Crystal & Symmetry & System & Functional & Result \\
\hline
FeNiPtSi$_3$ & Pmm2, No. 25 & - & DFT-PBEsol & electronic density of states near the Fermi level (within about 0.2 eV) 0.656 states/eV per atom \\
Mo$_5$Nb$_3$ & Imm2, No. 44 & - & r2SCAN+SOC & electronic density of states near the Fermi level (within about 0.2 eV) 0.489 states/eV per atom \\
Co$_2$Ta & C2/m, No. 12 & - & optB86b-vdW & electronic density of states near the Fermi level (within about 0.2 eV) 0.854 states/eV per atom; electron spin polarization in an energy window around E$_F$ -10.47 %; max. atomic spin moment m$_s$ 0.182 μ_B \\
Cr$_2$Mo$_3$Nb$_3$ & Immm, No. 71 & on the lattice of Nb3W2Mo3 & DFT (LDA) & electronic density of states near the Fermi level (within about 0.2 eV) 0.613 states/eV per atom \\
SeTeTi & P2$_1$/m, No. 11 & on the lattice of HfSeTe & r2SCAN+D3(BJ) & electronic density of states near the Fermi level (within about 0.2 eV) 0.338 states/eV per atom \\
HfNV$_2$ & P4/nmm, No. 129 & - & DFT-r2SCAN & electronic density of states near the Fermi level (within about 0.2 eV) 0.850 states/eV per atom \\
Al$_2$CuTi$_2$ & R3m, No. 160 & - & DFT-r2SCAN & electronic density of states near the Fermi level (within about 0.2 eV) 0.665 states/eV per atom \\
Al$_3$Pt$_2$ & P$\bar{3}$m1, No. 164 & -1% uniaxial strain along [11-20] & EV93 & electronic density of states near the Fermi level (within about 0.2 eV) 0.173 states/eV per atom \\
ClIn$_2$O$_4$Sm & P4/mmm, No. 123 & on the lattice of SmBi2O4Cl & DFT-PBEsol & electronic density of states near the Fermi level (within about 0.2 eV) 0.603 states/eV per atom; electron spin polarization in an energy window around E$_F$ 92.22 %; max. atomic spin moment m$_s$ 4.918 μ_B \\
1T-S$_2$V & P$\bar{3}$m1, No. 164 & at 6 GPa & SCAN+rVV10 & electronic density of states near the Fermi level (within about 0.2 eV) 0.652 states/eV per atom; mean Fermi speed 3.575 10⁵ m/s \\
Au$_5$Nb$_3$ & P4/mmm, No. 123 & - & DFT-PBEsol & electronic density of states near the Fermi level (within about 0.2 eV) 0.838 states/eV per atom \\
As$_2$GeNi$_7$ & I4/mmm, No. 139 & - & SCAN & electronic density of states near the Fermi level (within about 0.2 eV) 0.407 states/eV per atom \\
Ni$_4$PdTi & F$\bar{4}$3m, No. 216 & -2.4% uniaxial strain along [001] & vdW-DF2 & electronic density of states near the Fermi level (within about 0.2 eV) 1.152 states/eV per atom; E$_{strain}$ 4.097 meV atom⁻¹; axial stress under uniaxial loading (tensile positive) -4.111 GPa \\
C$_2$GaInNb$_4$ & P$\bar{6}$m2, No. 187 & - & TM & electronic density of states near the Fermi level (within about 0.2 eV) 0.438 states/eV per atom \\
KNi$_2$P$_2$Sb$_2$ & Immm, No. 71 & - & optB88-vdW & electronic density of states near the Fermi level (within about 0.2 eV) 0.429 states/eV per atom \\
CuInPd$_2$ & P4/mmm, No. 123 & -2% biaxial strain in the (110) plane & WC & electronic density of states near the Fermi level (within about 0.2 eV) 0.212 states/eV per atom; mean Fermi speed 6.199 10⁵ m/s \\